HfAuCu4 [F-43m, no. 216] was studied in hybrid DFT (HSE06) (remark: doubtful: it includes the strain energy of another functional's geometry), where its formation energy equals -0.25 eV per atom.